DFT results

- Hf2Zr2NbS10 (P-3m1), neutral Zr vacancy, 45-atom cell: rVV10 (remark: doubtful: the cells may differ in a second way, such as a distortion that only some of them made, so their differences needn't come from the stated change) density of states within about 0.4 eV of the Fermi level 0.173 states/eV per atom